orthorhombic Mg3Hf2ZrIr3Al3 in #44 by r2SCAN+D3(BJ)-ATM -> excess enthalpy over a mechanical mixture of F-43m MgZrIrAl and F-43m MgHfIrAl -0.093 meV per atom